Calculated properties

When LuVSi (P6̄2m) is calculated with r²SCAN, the formation energy is -0.61 eV/atom. When Ni5Pd30B4 (I4/m) is calculated with PBEsol, the bulk modulus is 197 GPa. We ran r²SCAN on the (11-20) surface of Mn3Ir4Ge (P-6m2) and found that its surface energy is 2.12 J/m2. We ran r2SCAN+rVV10 on InBS₃ (R3̄) and found that its density is 3.71 g/cm³, its energy above competing phases is 79 meV/atom and its cohesive energy is 4.18 eV/atom. When Hf₂₅Zr₆FeC₃₂ (Pm3̄m) is calculated with PBEsol, the density is 11.58 g/cm³, the energy above competing phases is 48 meV/atom and the states at Fermi level is 0.20 per eV per atom. When Ba₂Sr₆Ti₅Re₃O₂₄ (Cmm2) is calculated with r2SCAN+U, the formation energy is -3.06 eV/atom. When B₂O₂S (R32) is calculated with the RPA on formation and cohesion (on r2SCAN's orbitals), the formation energy by the RPA is -1.83 eV per atom and the cohesive energy by the RPA is 5.59 eV per atom. We ran HSE06 on B₂O₃ (Cc) and found that its calculated band gap is 10.27 eV. Measurements on B2O3 (α, hexagonal, P3121) find a band gap of 9.0 eV. When Cu₃PdSbSe₅ (Pma2) is calculated with r2SCAN+rVV10, the magnetic moment is 0.00 μB/atom. We ran r²SCAN on BaSrYNbO6 (P42/n) and found that its density is 5.71 g/cm³, its energy above competing phases is 11 meV/atom and its cohesive energy is 6.52 eV/atom. When BiCu₄O₄ (P4/nmm) is calculated with r2SCAN+rVV10, the formation energy is -0.69 eV/atom. We ran r²SCAN on CaY2Ag2O5 (P3m1) and found that its density is 5.30 g/cm³, its energy above competing phases is 33 meV/atom and its cohesive energy is 5.62 eV/atom. When Tl₃GaSb₄ (Cm) is calculated with r2SCAN+rVV10, the magnetic moment is 0.00 μB/atom. When Sr₂AlGeRu₂O₁₀ (Pc) is calculated with r2SCAN+U, the formation energy is -2.18 eV/atom. We ran r²SCAN on Sr₂NiGa₅Si (Cmcm) and found that its density is 5.56 g/cm³, its energy above competing phases is 106 meV/atom, its cohesive energy is 3.45 eV/atom and its states at Fermi level is 0.37 per eV per atom. When Cr₅B₄ (P4/m) is calculated with r²SCAN, the density is 5.93 g/cm³, the energy above competing phases is 237 meV/atom, the cohesive energy is 4.83 eV/atom and the states at Fermi level is 0.43 per eV per atom. When BaYGe₂ (P2₁/m) is calculated with r²SCAN (remark: the magnetic order is undecided), the largest atomic moment is 0.05 μB, the magnetisation is 0.03 T and the size of the spin polarisation at Fermi level is 12 %. When BaMnNbO₅ (P1̄) is calculated with r2SCAN+U (remark: the magnetic order is undecided), the largest atomic moment is 3.39 μB, the magnetisation is 0.23 T and the lead of parallel spins over the best other order is -7.3 meV per magnetic atom. When LaNi₃Tc₄O₁₂ (Im3̄) is calculated with r²SCAN, the shear modulus is 88 GPa and the Young's modulus is 232 GPa. We ran r²SCAN on YMo₅ (P2₁/c) and found that its largest atomic moment is 0.16 μB, its size of the spin polarisation at Fermi level is 3 % and its lead of parallel spins over the best other order is 22 meV per magnetic atom. When Pa₂Sn₄O₉ (I4/m) is calculated with r²SCAN, the formation energy is -2.49 eV/atom. We ran r²SCAN on V₅FeNi₂ (P4̄m2) and found that its magnetic moment is 0.00 μB/atom. We ran derived from VASP (r2SCAN) and from the RPA on formation and cohesion (on r2SCAN's orbitals) on Sc2NiZn16 (R3m) and found that its disagreement between the RPA's formation energy and the functional's is 0.05 eV per atom. When BaInNb₂N₅ (Pna2₁) is calculated with r²SCAN, the volume is 17.6 Å³/atom.